Calculated properties

Within r2SCAN, TaIr2Cu (I4/mmm, no. 139) is found to have a lattice constant a of 4.012 Å, a lattice constant c of 7.181 Å, a density of 18.07 g/cm³, a mean distance to the nearest neighbour of 2.692 Å, a shortest distance from Ir to its first shell of neighbours of 2.692 Å and a longest distance from Ir to its first shell of neighbours of 2.837 Å. Within r2SCAN, ordered In0.5Al0.5P0.5Sb0.5 (P2221, no. 17) is found to have a lattice constant a of 6.023 Å, a lattice constant b of 6.030 Å, a lattice constant c of 6.005 Å, a density of 4.486 g/cm³ and a mean distance to the nearest neighbour of 2.530 Å. Within r2SCAN, NaCl-type barium monoxide is found to have a lattice constant a of 5.544 Å, a density of 5.977 g/cm³ and a mean distance to the nearest neighbour of 2.772 Å. When it is measured, a = 5.5 Å (fcc) and the density is 5.992 g/cm³ (cubic, single crystal, 298 K). Within r2SCAN+rVV10, 2H graphite (carbon) (-1% uniaxial deformation along [1-100]) is found to have a lattice constant a of 2.438 Å, a lattice constant c of 6.668 Å, a density of 2.311 g/cm³, a mean distance to the nearest neighbour of 1.406 Å, a shortest distance from C to its first shell of neighbours of 1.406 Å and a longest distance from C to its first shell of neighbours of 1.415 Å. As measured, unstrained C (graphite (A9), P63/mmc) has a = 2.46, c = 6.75 Å. As measured, unstrained C (lonsdaleite (hexagonal diamond), P63/mmc) has a density of 3.51 g/cm³ (calculated density). Cd5HgSe4Te2 (P3m1) (+4.5% uniaxial strain along [11-20]) was studied in r2SCAN, where its lattice constant a equals 4.419 Å, its lattice constant c equals 21.54 Å, its density equals 5.890 g/cm³, its mean distance to the nearest neighbour equals 2.686 Å, its shortest distance from Cd to its first shell of neighbours equals 2.658 Å and its longest distance from Cd to its first shell of neighbours equals 2.842 Å. Within HSE06, ordered PtS0.5Se0.5 (P-4m2, no. 115) is found to have a lattice constant a of 3.592 Å, a lattice constant c of 6.215 Å, a density of 10.38 g/cm³, a mean distance to the nearest neighbour of 2.356 Å, a shortest distance from S to its first shell of neighbours of 2.336 Å and a longest distance from S to its first shell of neighbours of 2.336 Å. Ta3Mo5 (P4mm, no. 99) was studied in r2SCAN, where its lattice constant a equals 3.190 Å, its lattice constant c equals 12.92 Å, its density equals 12.92 g/cm³ and its mean distance to the nearest neighbour equals 2.744 Å. Within r2SCAN, Ti2AgAl3 (Cmmm, no. 65) (ε_biax = -1.5% in the (010) plane) is found to have a lattice constant a of 3.894 Å, a lattice constant b of 12.55 Å, a lattice constant c of 3.863 Å, a density of 5.005 g/cm³, a mean distance to the nearest neighbour of 2.743 Å and a shortest distance from Ag to its first shell of neighbours of 2.743 Å. Within r2SCAN, Cs2Na2HfTe4 (C222) is found to have a lattice constant a of 7.272 Å, a lattice constant b of 15.30 Å, a lattice constant c of 7.197 Å, a density of 4.150 g/cm³ and a mean distance to the nearest neighbour of 3.097 Å. BeHgZnS3 (Imm2, no. 44) was studied in r2SCAN, where its lattice constant a equals 3.738 Å, its lattice constant b equals 3.748 Å, its lattice constant c equals 16.76 Å, its density equals 5.249 g/cm³, its mean distance to the nearest neighbour equals 2.278 Å and its shortest distance from Hg to its first shell of neighbours equals 2.539 Å. Within r2SCAN, Nb2V3Fe (R-3m) (-1.5% biaxial strain in the (0001) plane) is found to have a lattice constant a of 4.946 Å, a lattice constant c of 12.11 Å, a density of 7.656 g/cm³, a mean distance to the nearest neighbour of 2.609 Å, a shortest distance from Fe to its first shell of neighbours of 2.473 Å and a longest distance from Fe to its first shell of neighbours of 2.473 Å. Within HSE06, Ca4PBiBr2 (P2/m, no. 10) is found to have a lattice constant a of 7.604 Å, a lattice constant b of 4.416 Å, a lattice constant c of 7.734 Å, a density of 3.818 g/cm³, a mean distance to the nearest neighbour of 2.996 Å and a β of the conventional cell of 110.3 °. Within r2SCAN, Co2PdPt5 (I4/mmm) (+2.4% uniaxial strain along [001]) is found to have a lattice constant a of 5.421 Å, a lattice constant c of 7.922 Å, a density of 17.11 g/cm³, a mean distance to the nearest neighbour of 2.711 Å, a shortest distance from Pt to its first shell of neighbours of 2.711 Å and a longest distance from Pt to its first shell of neighbours of 2.756 Å. AlBAs2 (P-4m2) (-1.5% biaxial strain in the (001) plane) was studied in HSE06, where its lattice constant a equals 3.598 Å, its lattice constant c equals 10.87 Å, its density equals 4.430 g/cm³, its mean distance to the nearest neighbour equals 2.225 Å, its shortest distance from B to its first shell of neighbours equals 2.135 Å and its longest distance from B to its first shell of neighbours equals 2.137 Å. Within r2SCAN+D3(BJ), SbI3Br2Cl6 (P-1) (at 6 GPa) is found to have a lattice constant a of 6.610 Å, a lattice constant b of 6.486 Å, a lattice constant c of 7.303 Å, a density of 4.774 g/cm³, a mean distance to the nearest neighbour of 2.450 Å and a shortest distance from Br to its first shell of neighbours of 2.478 Å. ordered Hf0.5Ti0.5S2 (P-3m1, no. 164) (ε_biax = +3.6% in the (0001) plane) was studied in r2SCAN+D3(BJ), where its lattice constant a equals 3.650 Å, its lattice constant c equals 11.34 Å, its density equals 4.501 g/cm³, its mean distance to the nearest neighbour equals 2.509 Å, its shortest distance from Hf to its first shell of neighbours equals 2.541 Å and its longest distance from Hf to its first shell of neighbours equals 2.541 Å.